Simulation summary

zinc-blende ZnS in F-43m, vacancy of Zn next to interstitial H, charge -1, atom: S with 1 H at 1.36 Å and 3 Zn at 2.38 to 2.39 Å, 1.4 Å from the defect | HSE06 ΔSCF on r²SCAN geometries (remark: such values missed their lab check, which had only other elements) | S 2p XPS chemical shift relative to the defect-free host 0.79 eV